PBEsol run on TiTa₂Mo₅ [#139] finished: elastic stiffness coefficient c44 = 61.36 GPa, Poisson's ratio from the Hill-averaged bulk and shear moduli = 0.351, polycrystalline longitudinal sound velocity = 5.435 km s⁻¹, transverse sound velocity vt of the polycrystalline aggregate = 2.604 km s⁻¹, Debye temperature from elastic constants = 347.4 K
DD-PBE0 run on ferroelectric LiTaO3 [R3c], -1.5% uniaxial strain along [0001] finished: calculated min. direct gap = 5.853 eV [lab value: unstrained LiTaO3 (R3c): smallest direct gap 4.9 eV (298 K)]
PBEsol run on TaN [#194] finished: mean density of states in a window of roughly ±0.4 eV centred on EF = 0.269 states/eV per atom, maximum zone-centre phonon frequency ω_max of the modelled cell = 602.0 cm^-1
PBEsol run on Hf2TaCN2 [I4mm] finished: c-axis resistivity scaling figure of merit (ρ0λ) = 22.16 10⁻¹⁶ Ω m²
HSE06 run on InGa₃P₃Sb [#156] finished: calculated band gap Eg = 0.33 eV
GW (G0W0@r2SCAN) run on SrMg₂Bi₂ [#139], biaxial ε∥ = +1%, (001) plane finished: calculated min. direct gap = 0.632 eV
PBEsol run on TiGe₂C₃ [#186] finished: electron band mass = 0.68 m0
PBEsol run on CaZnGa₂Al [#119] finished: elastic stiffness coefficient c33 = 157.6 GPa, elastic stiffness coefficient c44 = 55.40 GPa, Poisson's ratio from the Hill-averaged bulk and shear moduli = 0.197, polycrystalline longitudinal sound velocity = 5.292 km s⁻¹, transverse sound velocity vt of the polycrystalline aggregate = 3.251 km s⁻¹, Debye temperature from elastic constants = 402.0 K
r²SCAN run on Ti₂AgAl₃ [#10] finished: calculated band gap Eg = 0.00 eV
r²SCAN run on Ta₄MoC₄ [#87] finished: volume per atom = 11.9 Å3/atom
r2SCAN+D3(BJ) run on Hf₂Se₃Te [#8] (remark: without LO-TO splitting) finished: ω_max(Γ) = 214 cm^-1
PBEsol run on SrZnB2O5 [C2] finished: electron band mass = 0.49 m0
PBEsol run on Mg₂Sn₂Se₃Te [#8], biaxial ε∥ = -2%, (100) plane finished: E_strain = 4.763 meV atom⁻¹, ⟨σ∥⟩ (tension positive) = -1.573 GPa
PBEsol run on Rb₂KNaAu₄Se₂S₂ [#44] finished: volume per atom = 28.8 Å3/atom
PET-OMat-S (machine-learned potential) run on Mg₄Nb₂Pd₃Au₃ [#139] finished: Debye temperature from elastic constants = 278.2 K
vdW-DF2 run on LiZn2InSe4 [I-42m] (remark: without LO-TO splitting) finished: ω_max(Γ) = 345 cm^-1
PBEsol run on ScBiO4 [P2/c] finished: lowest zone-center optical phonon frequency (negative if imaginary) = 111.4 cm^-1
WC run on Li₂ZrO₃ [#65] (remark: without LO-TO splitting) finished: ω_max(Γ) = 629 cm^-1
WC run on TiCoGe [P63/mmc] finished: mean density of states in a window of roughly ±0.2 eV centred on EF = 0.851 states/eV per atom
r²SCAN run on Rb₂CaMgF₆ [#225], under 3 GPa pressure finished: volume per atom = 14.6 Å3/atom
LDA run on L12-ordered CrPt₃ finished: mean density of states in a window of roughly ±0.4 eV centred on EF = 1.133 states/eV per atom, spin polarization P close to the Fermi level = 59.94 %, largest on-site spin moment = 2.518 μ_B [lab value: ordered moment 2.22 μB (for Cr, 300 K, ordered alloy)]
MACE-MPA-0 (machine-learned potential) run on Mg3V2O8 [Cmce], +0.5% biaxial strain in the (100) plane finished: E_strain = 0.416 meV atom⁻¹, ⟨σ∥⟩ (tension positive) = 1.155 GPa
vdW-DF3-opt1 run on K₂Ca₂PAs [#99] finished: harmonic mean of the directional hole effective masses = 1.093 m0
r²SCAN run on In₃AlSb₄ [#38] finished: mass per unit volume = 5.294 g/cc, ⟨dNN⟩ = 2.757 Å, unit-cell edge length a = 4.569 Å, unit-cell edge length b = 9.134 Å, c-axis length = 12.91 Å, ⟨d⟩ from the Sb site to its 4 NNs = 2.797 Å
rigid-ion Morse (force field) run on Zn₂SiO₄ phase III, +3% [001]/[010] shear strain finished: lowest zone-center optical phonon frequency (negative if imaginary) = 69.34 cm^-1
r²SCAN run on SrAg₂Se₂ [#139] finished: lowest zone-center optical phonon frequency (negative if imaginary) = 40.96 cm^-1
r²SCAN run on K₄SeS₃ [#156] finished: mass per unit volume = 2.217 g/cc, ⟨dNN⟩ = 2.732 Å, unit-cell edge length a = 5.115 Å, c-axis length = 10.96 Å, average distance between each S atom and its closest neighbour = 2.194 Å, average distance between each Se atom and its closest neighbour = 2.291 Å
PBEsol run on Pd₂RhAl₃ [#164] finished: polycrystalline longitudinal sound velocity = 5.520 km s⁻¹, transverse sound velocity vt of the polycrystalline aggregate = 2.354 km s⁻¹, Debye temperature from elastic constants = 330.4 K
SG4 run on CaPtIn₂ [#63] finished: volume per atom = 22.2 Å3/atom
PBEsol run on ZrS [P4/nmm], -1% biaxial strain in the (001) plane finished: calculated band gap Eg = 0.00 eV [lab value: unstrained ZrS (NaCl type, Fm-3m): band gap 0 eV (a metal, no gap)]
LDA run on MgGe2 [R-3m] finished: mean density of states in a window of roughly ±0.2 eV centred on EF = 0.260 states/eV per atom, Fermi-surface average of vF = 8.066 10⁵ m/s
PBEsol run on Ga₄Al₂N₃P₃ [#156] finished: elastic stiffness coefficient c44 = 53.43 GPa, Poisson's ratio from the Hill-averaged bulk and shear moduli = 0.274, empirical-model Hv = 9.384 GPa, polycrystalline longitudinal sound velocity = 6.829 km s⁻¹, transverse sound velocity vt of the polycrystalline aggregate = 3.812 km s⁻¹, Debye temperature from elastic constants = 510.8 K